Formula & Symmetry & Case & Functional & Remark & Formation energy [eV/atom] \\
\hline
tetragonal triiron boride & I-42m, no. 121 & - & SOGGA & doubtful: it includes the strain energy of another functional's geometry & -0.3 \\
orthorhombic Hf2MoCoIr2Si3 & Amm2, no. 38 & - & MACE-MPA-0 (machine-learned potential) & - & -0.8 \\
orthorhombic Nb3CAs & Cmcm, no. 63 & - & DFT (PBEsol) & - & -0.7 \\
tetragonal CdTaNi2 & P4/mmm, no. 123 & - & DFT (PBEsol) & - & -0.1 \\
tetragonal SrYFe2O5 & P4/mmm, no. 123 & - & hybrid DFT (HSE06) & - & -2.5 \\
SrCu & P63/mmc & - & DFT-LDA & - & -0.1 \\
monoclinic Ga7N2P2As3 & Cm, no. 8 & - & DFT (r2SCAN) & - & -0.3 \\
La2Li3AlPb4 & P-4m2 & - & SCAN & doubtful: it includes the strain energy of another functional's geometry & -0.6 \\
trigonal PdAg2Cu3Sn6 & P3m1, no. 156 & - & DFT (PBEsol) & - & -0.1 \\
Ru3Al2Si & Cmmm & - & MACE-MPA-0 (machine-learned potential) & - & -0.7 \\
tetragonal Na4SnPb3Br12 & I4/m, no. 87 & - & TM & doubtful: it includes the strain energy of another functional's geometry & -1.2 \\
monoclinic FeCoNi2B4 & Pm, no. 6 & - & MACE-MPA-0 (machine-learned potential) & - & -0.3 \\
tetragonal PbTe3 & P4/nmm, no. 129 & - & DFT (PBEsol) & - & -0.1 \\
orthorhombic MnPd11 & Immm, no. 71 & magnetic ordering: ferromagnetic & DFT (PBEsol) & - & -0.1 \\
MoAg & R-3m & - & hybrid DFT (HSE06) & doubtful: it includes the strain energy of another functional's geometry & 0.6 \\
Cr3Cu & Cmmm & - & AM05 & - & 0.2 \\
hexagonal RbCuSe & P6_3/mmc, no. 194 & - & SevenNet-l3i5 (machine-learned potential) & - & -0.7 \\
tetragonal Nb4Pd3PtSi8 & I-42m, no. 121 & - & N12 & doubtful: it includes the strain energy of another functional's geometry & -0.7 \\
TiNbPd8 & P4/m & - & hybrid DFT (HSE06) & doubtful: it includes the strain energy of another functional's geometry & -0.5 \\
cubic MnAu2Ga & Fm-3m, no. 225 & - & rSCAN & doubtful: it includes the strain energy of another functional's geometry & -0.2 \\
cubic K2NaUBr6 & Fm-3m, no. 225 & - & DFT (r2SCAN) & doubtful: it includes the strain energy of another functional's geometry & -1.9 \\
monoclinic AgH4C2N3Se2 & P2_1/c, no. 14 & - & rVV10 & - & -0.1 \\
hexagonal LaNiAs & P6_3/mmc, no. 194 & - & rMS-RPBEl & - & -1.1 \\
rhombohedral AgCu2In4 & R-3m, no. 166 & - & DFT (PBEsol) & - & 0.0 \\